Computed values

DFT-HSE06 run on α-alumina, silicon substituting for aluminum neighboring carbon substituting for oxygen, minimum-energy configuration at every charge state (remark: the supercell may bias an open shell's anisotropy; not checked against measurements) finished: ε(+1/0) − E_VBM at ΔV/V = -1.5% (hydrostatic) = 3.097 eV, ε(+1/0) − E_VBM at ΔV/V = +1.5% (hydrostatic) = 3.085 eV, ε(+1/0) − E_VBM at -2% biaxial (001) strain = 3.116 eV, ε(+1/0) − E_VBM at +2% biaxial (001) strain = 2.873 eV, ε(+1/0) − E_VBM for the lowest-energy orientation under [100] uniaxial stress at -1% strain = 3.106 eV, ε(+1/0) − E_VBM for the lowest-energy orientation under [100] uniaxial stress at +1% strain = 3.061 eV